crystal, symmetry, case, theory, result
MnFe2, Fmmm, "(001) surface, 17.8 Å film", DFT-PBEsol, nearest-neighbor distance averaged over all atoms 2.387 Å; film thickness (nucleus to nucleus) 15.76 Å; shortest nearest-neighbor distance 2.378 Å
β-InGaO₃(100) surface, -, 19.4 Å slab, DFT-PBE, nearest-neighbor distance averaged over all atoms 1.928 Å; film thickness (nucleus to nucleus) 17.27 Å; shortest nearest-neighbor distance 1.842 Å
Bi2InSbTe3Se3, Cm, "sheet, 1 layer", PBE+D3(BJ), nearest-neighbor distance averaged over all atoms 2.854 Å; distance between the outermost atomic planes 7.369 Å; a-axis length 4.174 Å; lattice constant b 7.280 Å
In₃Al₂GaS₆, -, 2D sheet, DFT-PBEsol, nearest-neighbor distance averaged over all atoms 2.411 Å; distance between the outermost atomic planes 4.941 Å; a-axis length 6.386 Å; mean Ga–neighbor distance (4 nearest neighbors) 2.461 Å; mean Al–neighbor distance (4 nearest neighbors) 2.417 Å